First-principles data

clean Mo(110) surface after addition of 7.2 Br/nm², recoil ejection of MoBr2 from the surface, outward-normal kick to the whole MoBr2 group incl. shared ligands, 10 Mo-Mo and 4 Br-Mo bonds to the surface, Mo 2.08 Å below the highest atom, 0.84 nm² cell, 0 K, single trajectory at 9.642 eV recoil by r2SCAN molecular dynamics -> force pulling the MoBr2 back (at 244.53 fs) 0.54 eV/Å, force pulling the MoBr2 back (at 328.53 fs) 0.19 eV/Å
zinc blende ZnS [F-43m, cubic], Ag substitutional on Zn (AgZn), M_tot = 1 μ_B at q = 0, M_tot = 0 μ_B at q = -1 by HISS (remark: such values missed their lab check) -> vertical emission energy if radiative (electron capture at charge 0) 2.91 eV, vertical photoionization energy (electron release from charge -1) 3.49 eV, vertical emission energy if radiative (hole capture at charge -1) 0.43 eV, vertical photoionization energy (hole release from charge 0) 1.01 eV
interstitial H in amorphous In-Ga-Mg oxide (In:Ga:Mg = 1:1:1), mean over sites, Fermi level at the conduction band minimum, against ½H2 by DD-PBE0 (remark: a learned potential made the glass; not checked against measurements; some of its traps are shallow in r2SCAN, and may ionise in a larger cell) -> formation energy (charge -1) -0.14 eV
wurtzite GaN with As on 4.17% of the anion sites, stress-free, Ga48N46As2 cell, lowest unconstrained path found for polarization reversal in 48 formula units by DFT-r2SCAN (remark: not checked against measurements) -> switching barrier 112.5 meV per formula unit